Calculated properties

r²SCAN+rVV10 run on Ag8 Ca1 Te6 in R3̄, No. 148 finished: mean Ag Bader volume = 19.7 Å3, mean Ca Bader volume = 14.0 Å3, mean Te Bader volume = 34.6 Å3